DFT results

crystal, system, method, remark, minimum energy thermochemically required for the reaction at 0 K [eV]
S⁻ + F channel of DEA to gaseous SF, -, PBE0-D3(BJ)//ωB97X-D3(BJ), not checked against measurements, 1.56
electron-impact ion-pair formation from gas-phase Ir(SiH3)(CO)2 producing Ir(CO)2⁻ and SiH3⁺, -, CCSD(T)//ωB97X-D3(BJ), not checked against measurements, 8.85
gas-phase dissociative ionization e⁻ + SnCl3(OiPr) → SnCl2(OiPr)⁺ + Cl + 2 e⁻, -, B2GP-PLYP-D3(BJ)//ωB97X-D3(BJ), not checked against measurements, 11.59
the gas-phase dissociative electron attachment e⁻ + CdI2 → CdI⁻ + I, -, PBE0-D3(BJ)//ωB97X-D3(BJ), not checked against measurements, 0.53
gas-phase electron-impact dissociative ionization NbH5 + e⁻ → H⁺ + NbH4 + 2e⁻, -, B2GP-PLYP-D3(BJ)//ωB97X-D3(BJ), not checked against measurements, 15.87
gas-phase dissociative ionization e⁻ + Mo(cod)(CO)4 → Mo(cod)(CO)3⁺ + CO + 2 e⁻, "cod: 1,5-cyclooctadiene", PBE0-D3(BJ)//ωB97X-D3(BJ), not checked against measurements, 8.55
gas-phase dissociative ionization e⁻ + StBu → tBu⁺ + S + 2 e⁻, parent molecule: tert-butanethiyl radical, CCSD(T)//ωB97X-D3(BJ), not checked against measurements, 9.74
gas-phase dissociative electron attachment e⁻ + SiMe3(NEt2) → SiMe2(NEt2)⁻ + CH3, -, PBE0-D3(BJ)//ωB97X-D3(BJ), not checked against measurements, 2.97
the gas-phase dissociative electron attachment e⁻ + InH3(AsH3) → InH3⁻ + AsH3, -, r2SCAN-D4//ωB97X-D3(BJ), not checked against measurements, -0.33
gas-phase electron-impact dissociative ionization NbOBr2 + e⁻ → O⁺ + NbBr2 + 2e⁻, -, PBE0-D3(BJ)//ωB97X-D3(BJ), not checked against measurements, 20.96
"reaction MoH2F2(g) + e⁻ → MoH2F⁺(g, rearranged) + F⁻(g) + e⁻", -, PBE0-D3(BJ)//ωB97X-D3(BJ), not checked against measurements; a ground state's spin is unsure, 10.22
"dissociative (e, 2e) ionisation of an isolated Pd(allyl) molecule into a singly charged palladium cation and neutral allyl", -, PBE0-D3(BJ)//ωB97X-D3(BJ), not checked against measurements, 9.97